| Compound | Space group | Case | Theory | Remark | ΔE vs. the undeformed cell [meV per atom] |
|---|---|---|---|---|---|
| WMoN2 | P-3m1 | +1.5% uniaxial strain along [0001], other dimensions held | GGA-PBE | doubtful | 5.269 |